DFT results

crystal	symmetry	system	method	result
iron oxyfluoride	Pmn21	at 300 kelvin	r2SCAN+U	lattice thermal conductivity (a) 9.6 W/(m K); lattice thermal conductivity (b) 5.8 W/(m K); lattice thermal conductivity (c) 6.9 W/(m K)
LaCrOS2	Pnma	at 600 kelvin	r²SCAN	lattice thermal conductivity 3.5 W/(m K); isotopically pure lattice thermal conductivity 3.5 W/(m K); lattice thermal conductivity in 100 nm grains 2.7 W/(m K); lattice thermal diffusivity 1.5 mm²/s; isochoric heat capacity 2.26 MJ/(m³ K); heat capacity weighted anharmonic linewidth percent of frequency 2.2
InAlS3	Cmc21	at 300 kelvin	r2SCAN+rVV10	lattice thermal conductivity 5.5 W/(m K); isotopically pure lattice thermal conductivity 5.6 W/(m K); lattice thermal conductivity in 100 nm grains 2.9 W/(m K); lattice thermal diffusivity 3.4 mm²/s; isochoric heat capacity 1.63 MJ/(m³ K); heat capacity weighted anharmonic linewidth percent of frequency 1.9
BiB3O6	Pca21	at 300 K	r²SCAN	lattice thermal conductivity (a) 3.7 W/(m K); lattice thermal conductivity (b) 4.8 W/(m K); lattice thermal conductivity (c) 6.9 W/(m K)